Computed values

Task: estimate the HSE06 result for Li₂CuBrCl₂ (space group Cmc2₁, #36).
Answer: calculated min. direct gap 4.21 eV and bandgap calculated with spin–orbit coupling (SOC) 4.18 eV

Task: estimate the r2SCAN+U result for AgMn2PaO6 (space group R3).
Answer: volume magnetization μ_0M 0.76 T